Calculated properties

At the LDA level, Hf3Te2 (space group I4/mmm) (-0.75% biaxial strain in the (001) plane) shows a D(E) averaged from about 0.2 eV below to about 0.2 eV above E_F of 0.515 states/eV per atom.